DFT results

compound	symmetry	case	method	remark	result
Ga3Al2P3Sb2	R3m	Ge at the Al position (Ge_{Al}) (next to 4 P), Ge doping level: 12.5%	r2SCAN	-	density of electronic states g(E) within roughly 0.4 eV on either side of the Fermi level 0.079 states/eV per atom
Pd9Ag2Sn intermetallic	P4/mmm	-	BEEF-vdW	-	density of electronic states g(E) within roughly 0.4 eV on either side of the Fermi level 0.906 states/eV per atom
Y8CP3S4	R-3m	-	LDA	-	density of electronic states g(E) within roughly 0.4 eV on either side of the Fermi level 0.272 states/eV per atom
Ca2IrPd3Sn4	P-4m2	Bi substituting for Sn (site 1 of 3), 1 in 16	optPBE-vdW	-	density of electronic states g(E) within roughly 0.4 eV on either side of the Fermi level 0.485 states/eV per atom
Sc5Pd2Au intermetallic	I4/mcm	Zr at the Sc position (Zr_{Sc}) (12-fold site), on 1 of 20 sublattice sites	r²SCAN+SOC	-	density of electronic states g(E) within roughly 0.4 eV on either side of the Fermi level 1.037 states/eV per atom
magnesium zirconium selenide MgZr4Se8	C2/m	I at the Se position (I_{Se}) (site 1 of 3), on 1 of 16 sublattice sites	MS0	-	density of electronic states g(E) within roughly 0.4 eV on either side of the Fermi level 0.384 states/eV per atom
MnAl	Pm-3m	Mo substituting for Mn, 1 in 16	v2-sregTM	doubtful: the run may have ended in a false, metastable or unconverged electronic or spin state	density of electronic states g(E) within roughly 0.4 eV on either side of the Fermi level 0.763 states/eV per atom; electron spin polarization in an energy window around E_F -32.33 %; total magnetization of the cell 40.62 Bohr magnetons; highest spin moment of any atom 2.836 Bohr magnetons
hafnium zirconium silver nitride Hf2ZrAgN	P4/mmm	neutral interstitial B (B_{i}), 30-site supercell	vdW-DF	-	density of electronic states g(E) within roughly 0.4 eV on either side of the Fermi level 0.517 states/eV per atom